Computed values

Q: What does DFT-r2SCAN give for SnPtSrSi2 (space group I4mm)?
A: The states at the Fermi level is 0.33 per eV per atom.